DFT results

[GGA-PBEsol] KNa2YBr3Cl3 (P1): alloy formation enthalpy from the R3 parent compounds KNa2YCl6 and KNa2YBr6 = 1.658 meV/atom
[GGA-PBEsol] YNa2KBrCl5 (P1): alloy formation enthalpy from the R3 parent compounds KNa2YCl6 and KNa2YBr6 = -1.129 meV/atom
[DFT-LDA] KNa2YBr5Cl (P1) (remark: doubtful: it includes the strain energy of another functional's geometry): alloy formation enthalpy from the R3 parent compounds KNa2YCl6 and KNa2YBr6 = -1.458 meV/atom